{"compound": "a 4-atom Nb cluster on bare β-Si3N4(0001)", "system": "lowest form found, unreacted with the surface", "method": "DFT (PBEsol)", "remark": "the same calculation in r2SCAN+rVV10 missed its lab check; an atom lies within the surface; the program warned about an electronic state; the surface is metastable, as it has a lower form", "binding energy per atom against free atoms (positive if bound) [eV]": 7.58}